* Si(100)-(2×1), with one H on each dimer atom, reaction Si3H8 → SiH(SiH3)2* + H* (opening one of the surface's Si-Si bonds), 1.18 nm² cell: r²SCAN+rVV10 Si-Si separation at the saddle point (bond formed in the reaction) 3.52 angstrom, d_TS(H–Si) of the bond formed in the reaction 1.66 angstrom, Si–H separation at the saddle point for the bond that breaks 1.57 angstrom, interatomic Si–Si distance at the TS for a bond that breaks 3.51 angstrom, lower bound on the magnitude of the imaginary vibrational frequency at the transition state 116 cm-1
* organosilicate glass (SiCOH) with two methyl groups to three Si (modelled as Si27C18O45H54), reaction Si-CH3 + HCl → Si-Cl + CH4 of one molecule with one Si-CH3 bond, lowest found in a search over such bonds: r²SCAN+rVV10 (remark: barely checked against measurements; the glass is a bond-switching model; probably about 0.2 eV too low, to judge by coupled cluster on molecules) E(TS) − E(free molecule) − E(empty glass) 1.27 eV